Calculated properties

Within r2SCAN+rVV10, the reaction PH2C(CH3)3(g) → PHC(CH3)3* + H* (dissociative adsorption) at two bonded surface atoms (bare Si and bare Si) on otherwise H-passivated Si(110) surface (1.25 nm² supercell) is found to have a P–Si distance for the bond formed in the reaction, in the product of 2.28 Å and a H–Si distance for the bond formed in the reaction, in the product of 1.49 Å.